Simulation summary

When layered hexagonal (held flat) Zn0.67Mg0.33O with Ca on 4.17% of the cation sites (stress-free, one quasi-random Zn30Mg16Ca2O48 cell) is calculated with r2SCAN+rVV10 (remark: not checked against measurements), the lattice parameter a is 3.462 Å and the c lattice parameter is 4.351 Å.

When SiHCl2 adsorbed on Si-terminated IrSi(011) (axes b < a < c) precovered with 5.1 F per nm² (1.57 nm² cell) is calculated with optB88-vdW//rev-vdW-DF2 (remark: the same calculation in rev-vdW-DF2 missed its lab check on clean surfaces; an adsorbed state may be short-lived), the coverage-induced change in adsorption energy from the clean surface (positive if weaker) is 0.23 eV.